HSE06 gives FeAl (Imma) (remark: doubtful: it relaxed to a cell whose proportions differ from the given one's by over 8%) a lowest zone-centre optic mode frequency (negative when imaginary) of 165.7 cm-1.

r2SCAN gives orthorhombic ordered PbSe$_{0.5}$Te$_{0.5}$ (Pmmn) a formation energy per atom of -0.54 eV atom⁻¹.